Simulation summary

We ran r²SCAN on orthorhombic Fe₇Co₂Al₃ [Immm, no. 71] (Immm order with 33% unlike pairs) and found that its magnetic moment is 1.58 μ_B/atom.
We ran GGA-PBEsol on MgLu2SiO6 [R-3] and found that its elastic stiffness coefficient c33 is 302.6 GPa, its elastic stiffness coefficient c44 is 58.44 GPa, its Voigt-Reuss-Hill Poisson ratio ν_VRH is 0.297, its vL (polycrystal) is 5.603 km/s, its polycrystalline shear wave velocity is 3.013 km/s and its Debye temperature from elastic constants is 463.4 K.